First-principles data

[harmonic transition-state theory on r2SCAN+rVV10//rev-vdW-DF2] reaction Ru(cod)(CO)3* + O* → Ru(cyclo[CCH2CH2CHCHCH2CH2CH])(CO)3* + OH* on Ru(0001), cod: 1,5-cyclooctadiene (remark: the same calculation in rev-vdW-DF2 missed its lab check on barriers; a ligand is bound by another atom than usual; an adsorbate's ring lies on the surface, and has nearly left its metal; only an estimate, as no saddle converged): log10 of the backward rate constant in s⁻¹ (300 °C, per site at unit coverages) = -2.5
[harmonic transition-state theory on RPBE//rev-vdW-DF2] reaction HfI4* + SiI3* → HfI3* + SiI4* on HfSi(210) with Si termination (axis convention b < c < a) (remark: an adsorbate has partly split; a pose with a barely broken bond is lower; close to its periodic image, so may depend on the cell's size; the barrier may be too low, as DFT didn't follow the whole path; a much lower path may exist): log10 of the backward rate constant in s⁻¹ (300 °C, per site at unit coverages) = 7.6
[harmonic transition-state theory on RPBE//rev-vdW-DF2] the reaction cyclo[CH2CH2CH2CH2CH2CH2CH2CH2]* → cyclo[CH2CH2CH2CH2CH2CH2CH2CH]* + H* on Ir(100): log10 of the backward rate constant in s⁻¹ (300 °C, per site at unit coverages) = 7.0, log10 of the reaction probability per collision from the gas (300 °C) = -10.5
[harmonic transition-state theory on rev-vdW-DF2] Si2H6* → SiH3SiH2* + H* step on a NiSi(111) slab with Ni/Si termination and 1.9 Me-amd per nm² already adsorbed, 1.54 nm² cell, Me-amd: N,N'-dimethylacetamidinate (remark: this method missed its lab check on clean surfaces' barriers; the layer rearranges into a higher form than its reference, and a lower one may exist; the search may have missed a lower arrangement of the layer; getting through the layer probably has a higher barrier): log10 of the backward rate constant in s⁻¹ (300 °C, per site at unit coverages) = 1.3, log10 of the reaction probability per collision from the gas (300 °C, if the layer doesn't block it) = -1.4
[harmonic transition-state theory on optB88-vdW//rev-vdW-DF2] reaction Cu(P(CH3)3)(Cp)* → Cu(P(CH3)3)* + (Cp)* on Al/Cu-terminated θ-CuAl2(101) (remark: the same calculation in rev-vdW-DF2 missed its lab check on barriers; the saddle has no imaginary mode on a rigid slab): log10 of the backward rate constant in s⁻¹ (300 °C, per site at unit coverages) = 4.7, log10 of the reaction probability per collision from the gas (300 °C) = 0.0
[harmonic transition-state theory on RPBE//rev-vdW-DF2] SiHI2–H bond-breaking step SiH2I2* → SiHI2* + H* on Si-terminated t-WSi2(112) with 4.8 CH3 nm⁻² preadsorbed, 1.24 nm² of surface per periodic cell (remark: the surface itself rearranges; the layer rearranges into a higher form than its reference, and a lower one may exist): log10 of the backward rate constant in s⁻¹ (300 °C, per site at unit coverages) = 6.1, log10 of the reaction probability per collision from the gas (300 °C, if the layer doesn't block it) = -23.7
[harmonic transition-state theory on RPBE//rev-vdW-DF2] the reaction Mo(PF3)* → Mo* + PF3* on Si-terminated Mo5Si3(110): log10 of the backward rate constant in s⁻¹ (300 °C, per site at unit coverages) = 4.9
[harmonic transition-state theory on optB88-vdW//rev-vdW-DF2] CH3CHCH2(ad) → CH2CHCH2(ad) + H(ad) on Al/Co-terminated CoAl(110) precovered with AlCl at 6.6 × 10¹⁴ cm⁻², 0.91 nm² of surface per periodic cell (remark: the same calculation in rev-vdW-DF2 missed its lab check on clean surfaces' barriers; an adsorbed state may be short-lived; the layer rearranges into a higher form than its reference, and a lower one may exist): log10 of the backward rate constant in s⁻¹ (300 °C, per site at unit coverages) = 1.3
[harmonic transition-state theory on rev-vdW-DF2] the reaction Ti(CH3)2Cp2* → Ti(CH3)Cp2* + CH3* on Si/Ti-terminated C54-TiSi2(131) (axes a < b < c) (remark: this method missed its lab check on barriers; an adsorbate's ring lies on the surface, and has nearly left its metal; the barrier may be too low, as DFT didn't follow the whole path): log10 of the backward rate constant in s⁻¹ (300 °C, per site at unit coverages) = 0.0
[harmonic transition-state theory on optB88-vdW//rev-vdW-DF2] reaction Rh(EtCp)(chd)* + O* → Rh(cyclo[C(CHCH3)CHCHCHCH])(chd)* + OH* on Rh(111), chd: 1,3-cyclohexadiene (remark: the same calculation in rev-vdW-DF2 missed its lab check on barriers; an adsorbate's ring lies on the surface, and has nearly left its metal): log10 of the backward rate constant in s⁻¹ (300 °C, per site at unit coverages) = -10.4
[harmonic transition-state theory on RPBE//rev-vdW-DF2] the reaction AlCl* → Al* + Cl* on Al/Rh-terminated RhAl(110) precovered with 8.9 O per nm², 1.01 nm² cell (remark: the surface itself rearranges; the saddle has no imaginary mode on a rigid slab; the layer rearranges into a higher form than its reference, and a lower one may exist; may include a further rebuilding of the surface): log10 of the backward rate constant in s⁻¹ (300 °C, per site at unit coverages) = 2.4
[harmonic transition-state theory on RPBE//rev-vdW-DF2] elementary step MoF* → Mo* + F* on the Si-terminated Mo3Si(110) surface bearing 14.8 pre-adsorbed Si per nm², 1.35 nm² of surface per periodic cell (remark: the surface itself rearranges; the layer rearranges into a higher form than its reference, and a lower one may exist; an adsorbed state may be short-lived; the layer has a lower arrangement that the search missed; the barrier may be too high, as the path starts above the reactants' lowest state; the saddle has no imaginary mode on a rigid slab; a lower path, on which other bonds change too, may exist): log10 of the backward rate constant in s⁻¹ (300 °C, per site at unit coverages) = 5.3